| Formula | Space group | Case | Method | Remark | Result |
|---|---|---|---|---|---|
| dissociation of adsorbed CN into adsorbed C and N atoms on the Co/Si-terminated CoSi(100) surface | - | - | harmonic transition-state theory on rev-vdW-DF2 | this method missed its lab check on barriers | log10(k1/s⁻¹), forward step, T = 200 °C -10.9; log10(k1/s⁻¹), forward step, T = 300 °C -6.8; log10(k1/s⁻¹), forward step, T = 400 °C -3.9 |
| beta-Si₃N₄ | P6₃/m | Ti(Si)-Hᵢ complex, charge -2, spin 1/2, about Cs symmetry, nucleus: Si with 4 N at 1.63 to 1.76 Å, 3.02 Å from the atom with the most spin, mean of 2 alike | PBEsol on HSE06 geometries | - | Voronoi spin population of the atom 0.013 electrons |
| Cu2O(100) with 5.6 bridging OH per nm² (a model of copper's native oxide) | - | reaction RuO4 → RuO3* + O*, 1.43 nm² cell | r2SCAN+rVV10 | this method missed its lab check on barriers; a lower path may exist; a spin crossing wasn't calculated; a structure isn't fully relaxed; an electron probably moves on adsorption; its electronic state is in doubt | surface reaction barrier starting from the adsorbed state 1.12 eV |
| InGaZnO₄ quenched into the amorphous state at 270 K ps⁻¹ | - | O atom (bonded to 1 In and 2 Ga; 2.39 Å from the defect) at an O vacancy holding one H (charge -1; as H on metal; the missing O was bonded to 1 In, 1 Ga and 1 Zn; nearest metals Zn at 1.6 Å, In at 2.0 Å, Ga at 2.5 Å, Zn at 3.1 Å and Zn at 3.5 Å) | LAK on r2SCAN geometries | such values missed their lab check; a learned potential made the glass; it may ionize in a larger cell; metals trap two of the electrons, and in HSE06 such forms are almost never as stable as charge +1; includes a lasting rearrangement of the glass | C_Q(¹⁷O) 5.71 MHz |
| α-cristobalite SiO₂(101) with 4.9 ≡Si-OH per nm² (one OH per surface Si bearing it) | - | etch step (*NH)3SiF + CH3F(g) → (*NH)2SiF2 + *NH(CH3) (CH3F breaking the Si-N back bond; NH in place of three of the site's O neighbours), surface area of 1.63 nm² per cell | transition-state theory on RPBE//r2SCAN+rVV10 | r2SCAN+rVV10 missed its lab check on barriers | lg(r/s⁻¹) per free surface site at 25 °C, starting from the gas at a pressure of 1 Torr -47.3; lg(r/s⁻¹) per free surface site at 250 °C, starting from the gas at a pressure of 1 Torr -26.4; lg(r/s⁻¹) per free surface site at 600 °C, starting from the gas at a pressure of 1 Torr -15.0 |
| aqueous half-reaction [Co(OH)(H2O)5]²⁺ + H⁺ + e⁻ ⇌ [Co(H2O)6]²⁺ | - | - | ωB97M-V/SMD//B3LYP-D4 with 12 explicit outer waters | the method's mean absolute error on like measurements is 0.19 V | E⁰ vs. standard hydrogen electrode 1.92 V |
| S substituting for one Mo atom 0.7 Å beneath the stepped Mo(321) surface | - | - | rev-vdW-DF2 | this method missed its lab check on pure metals | substitution energy of S for Mo (S referenced to gas-phase H₂S minus H₂, Mo to solid Mo) -1.56 eV; segregation energy E_seg with respect to the same type of site at a depth of 4.0 Å (negative if this site is favoured) -2.68 eV |
| the gas-phase dissociation MoOCl → MoCl + O | - | - | B2GP-PLYP-D3(BJ)//ωB97X-D3(BJ) | not checked against measurements | bond dissociation energy at 0 K 6.40 eV |
| single gas-phase pair of neutral Co and Hf atoms | - | lowest-lying state found, classical elastic scattering, repulsive part of the interaction, Co initially at rest, vs. Hf lab kinetic energy | scalar-relativistic r2SCAN | not checked against measurements | Sn(E = 403 eV) 574 eV Å²; Sn(E = 1209 eV) 1150 eV Å²; Sn(E = 4029 eV) 2290 eV Å²; Sn(E = 12086 eV) 3840 eV Å² |
| ZnO | - | Mn(Zn) center, spin state with total moment 4 μB for defect charge +1 and 5 μB for defect charge 0 | HSE06 + one-dimensional multiphonon theory | the carrier changes its orbital on the way; from an extrapolated curve; such values missed their lab check badly, and real capture can be far faster | direct nonradiative multiphonon hole capture cross section at T = 300 K, initial charge state 0 1.1e-14 cm²; direct nonradiative multiphonon hole capture cross section at T = 150 K, initial charge state 0 1.8e-14 cm²; direct nonradiative multiphonon hole capture cross section at T = 450 K, initial charge state 0 7.7e-15 cm²; hole capture coefficient Cp at 300 K by direct multiphonon capture, initial charge state 0 9.7e-08 cm³/s; local Arrhenius activation energy of the cross-section for capturing a hole at charge 0, near 300 K -0.02 eV |
| third intermediate in the aqueous cleavage of the Si-N bond of Si(NH2)F2-N(SiH3)2 (a cluster model of silicon nitride) by F⁻ | - | 3 further explicit waters, etchant at 1 mol/L, associative path; at this point: adduct | ωB97M-V/SMD//B3LYP-D4 | - | Si-N WBO (bond to leaving group) 0.42; charge of the central Si in Knizia's intrinsic atomic orbital scheme 1.90 e; leaving-nitrogen IAO charge -1.14 e; Si–O Wiberg index for the newly created bond 0.60 |
| O3 adsorbed on a free monolayer of MoS2 | - | coverage 0.72 per nm², intact | r2SCAN+rVV10 | at best metastable, as a reacted form is lower in r2SCAN+rVV10 | energy cost of deforming the surface to its adsorbed geometry 0.00 eV; energy cost of distorting the adsorbate from its free geometry to its adsorbed geometry 0.01 eV; interaction term of the adsorption energy, with adsorbate and surface in their deformed geometries -0.28 eV; Ec^nl contribution to E_ads -0.14 eV; zero-point vibrational energy difference upon adsorption 0.02 eV; top harmonic vibrational wavenumber of the adsorbate 1173 cm⁻¹ |
| sublimation Zn2(C10H24N3O)2(Et)2(s) → Zn2(C10H24N3O)2(Et)2(g) (C10H24N3O has SMILES CN(C)CC([O-])(CN(C)C)CN(C)C) | - | molecular crystal, SG P1̄, 1 f.u./primitive cell | rev-vdW-DF2 | this method missed its lab check on differences between like compounds; this functional's sublimation energies depend on the pseudopotentials | E_sub (no ZPE or thermal corrections) 172.3 kJ mol⁻¹; subl. enthalpy (298 K) 169.3 kJ mol⁻¹; E(unrelaxed isolated molecule) − E(crystal per molecule) 176.9 kJ mol⁻¹; single-molecule energy change on optimisation in vacuo from the solid-state geometry -4.6 kJ mol⁻¹ |
| amorphous indium gallium zinc oxide with an atomic ratio of In:Ga:Zn = 3:1:2 | - | O atom (bonded to 1 Ga and 3 Zn at 1.95 to 2.07 Å), sample 7, generated by quenching, no defect introduced | r2SCAN | such values missed their lab check; a learned potential made the glass | C_Q(¹⁷O) -3.15 MHz; EFG tensor asymmetry 0.39 |
| O-site N in amorphous Ga-Zn mixed oxide ([Ga]:[Zn] = 1:5) | - | O site originally coordinated by Ga (1.80 Å) and two Zn (1.89 and 1.98 Å) | DD-PBE0 | a learned potential made the glass; not checked against measurements, and a related check on crystals missed; one site in one model | reaction energy for filling the oxygen vacancy with ½N₂ (charge state 0 → -1, Fermi level at the CBM, negative if favorable) 0.22 eV; reaction energy for filling the oxygen vacancy with ½N₂ (charge state +2 → -1, Fermi level at the CBM, negative if favorable) -1.60 eV |
| vacancy-compensated Co-doped Hf₀.₅Zr₀.₅O₂ (monoclinic, P21/c) with 9.38% Co on cation sites and 4.69% vacancies on O sites | - | 0 GPa, Zr₁₅Hf₁₄Co₃O₆₁ quasirandom supercell, single configuration | r2SCAN+rVV10 | not checked against measurements | smallest of the three pseudocubic lattice parameters 5.126 Å; intermediate pseudocubic lattice constant 5.140 Å; maximum pseudocubic lattice parameter 5.289 Å |